Calculated properties

| crystal | space group | measured | theory | remark | result |
|---|---|---|---|---|---|
| rhombohedral Tl2DyCuTe3 | R3m, no. 160 | - | HSE | 4f levels left out | computed band gap 0.58 eV |
| InBO3 | Pnnm | - | r2SCAN, averaged at 300 K | - | mean hole effective mass m$_{h}$* 2.12 m_0 |
| CoNiSi$_{4}$ | R$\bar{3}$m | - | r²SCAN | - | r2SCAN electron-phonon resistivity at room temperature in the lowest-resistivity direction 6.51 μΩ cm; ρ$_{max}$/ρ$_{min}$ over crystal directions in r2SCAN 1.04; ρ$_{ph}$(77 K) from Ziman's formula with r2SCAN 0.52 μΩ cm; phonon-limited TCR at room temperature 0.428 % per K; Drude momentum relaxation time at room temperature calculated with r²SCAN 22.1 fs; unscreened plasma frequency ω$_{p}$ from the r²SCAN functional 5.81 eV |
| lead suboxide | P4$_{2}$/mnm | Pb2O (amorphous): density 8.342 g/cm³ | rev-vdW-DF2 | - | theoretical density 10.27 g/cm³; energy relative to the most stable decomposition products 272 meV per atom; N(E$_{F}$) 0.36 per eV per atom |